{"compound": "ScRuSi2", "space_group": "Pnma", "method": "r2SCAN", "3d-projected electron count per Sc site in the occupied bands": 1.9, "occupied Sc 3d band center relative to the Fermi level [eV]": -2.21, "4d-projected electron count per Ru site in the occupied bands": 7.6, "occupied Ru 4d band center relative to the Fermi level [eV]": -2.63, "3p-projected electron count per Si site in the occupied bands": 2.8, "occupied Si 3p band center relative to the Fermi level [eV]": -3.55}
{"compound": "Zr6Co5Ir", "space_group": "Cmmm", "method": "r2SCAN", "net magnetic moment μ [μB per atom]": 0.5}